[r²SCAN+rVV10] GaSn2Bi (No. 123): states at the Fermi level = 0.42 per eV per atom
[DFT (r2SCAN)] ScZrNiCu (Amm2): width of hyperbolic range = 0.00 eV, mean interband ε2 from 800 to 2500 nm = 49
[DFT (r2SCAN)] Hf2RuIr (No. 63): permittivity at 633 nm (ε1) = 5.0, permittivity at 633 nm (ε2) = 21
[DFT (r2SCAN)] Er(SO4)(OH) (P21/c): mean electron mass = 1.20 m_e
[DFT (r2SCAN)] BaSm2Ti3O10 (Cmcm): electrons per atom (filled shells, O 2p) = 4.9, band centre from the valence band top (filled shells, O 2p) = -2.19 eV
[r²SCAN shifted to the HSE06 gap] La2TiN3H (No. 71): refractive index at 589 nm (along a) = 3.15, refractive index at 589 nm (along b) = 3.49, refractive index at 589 nm (along c) = 4.43
[hybrid DFT (HSE06)] RbAgScCl6 (No. 5): calculated least direct gap = 1.82 eV
[DFT (r2SCAN)] Sr2Ag3Al4Si (No. 115): permittivity at 633 nm (ε1) = -4.4, permittivity at 633 nm (ε2) = 20
[DFT (r2SCAN)] ScNiIr (No. 74): colour CIELAB (L*) = 84, colour CIELAB (a*) = 0.00, colour CIELAB (b*) = 2, colour CIELAB (C*) = 2
[DFT (r2SCAN)] LiEu2 (I4/mmm): absorption of a small sphere in water (400 to 700 nm) = 36 μm²/μm³, absorption of a small sphere in water (700 to 1350 nm) = 7.6 μm²/μm³
[DFT (r2SCAN)] Zr2Ru5GeSi2 (No. 127): colour CIELAB (L*) = 74, colour CIELAB (a*) = 4, colour CIELAB (b*) = -3, colour CIELAB (C*) = 5
[r²SCAN+rVV10] CsLaIn2Br6 (No. 146): distance to the next valence band = 0.47 eV
[DFT (r2SCAN)] KTlMo2O8 (No. 164): field gradient Vzz (Mo) = 1.28 ×10²¹ V/m², field gradient's asymmetry (Mo) = 0.00, quadrupole coupling size (Mo) = 0.682 MHz, highest NQR line (Mo) = 0.205 MHz
[DFT (r2SCAN)] CaMg5Pd6 (P2/m): mean interband ε2 from 800 to 2500 nm = 27
[DFT (r2SCAN)] KNa2AlH6 (R3): mean Bader basin volume (K) = 22.1 Å³, mean Bader basin volume (Na) = 9.9 Å³, mean Bader basin volume (Al) = 4.8 Å³, mean Bader basin volume (H) = 14.7 Å³
[r²SCAN+SOC] CdZnO2 (R3m): valence spin splitting = 0.00 meV, valence spin splitting coefficient α = 0.25 eV Å, conduction spin splitting = 0.00 meV, conduction spin splitting coefficient α = 0.13 eV Å
[r²SCAN+rVV10 shifted to the HSE06 gap] Rb2DyYS4 (No. 10): refractive index at long wavelengths = 2.15, electronic permittivity = 4.60, refractive index at 589 nm = 2.24, birefringence at long wavelengths = 0.082, birefringence at 589 nm = 0.104, Abbe number = 16
[DFT (r2SCAN)] BaCaMg2Pd (No. 123): magnetisation = 0.061 T, spin polarisation at Fermi level = 6 %
[r²SCAN+rVV10] Tl2PdI2Br2 (No. 25): quadrupole coupling size (Br) = 211 MHz, highest NQR line (Br) = 106 MHz
[DFT (r2SCAN)] Sc5Si3 (No. 140): volume = 19 Å³/atom
[r²SCAN+rVV10] chalcopyrite CdSnSb2: bulk over shear modulus = 2.24, longitudinal sound speed = 3.54 km/s, transverse sound speed = 1.87 km/s, mean sound speed = 2.09 km/s, Debye temperature = 191 K, minimum lattice thermal conductivity = 0.38 W/(m K)
[r²SCAN+rVV10] Tl4PoCl2 (I-42d): quadrupole coupling size (Cl) = 2.02 MHz, highest NQR line (Cl) = 1.14 MHz
[r²SCAN+rVV10] RbBaAg2Te4 (No. 107): colour CIELAB (L*) = 50, colour CIELAB (a*) = 34, colour CIELAB (b*) = 0.00, colour CIELAB (C*) = 34
[DFT (r2SCAN)] LaZn11Ga (No. 12): interband ε2 (3 eV) = 14, interband ε2 (5 eV) = 5.1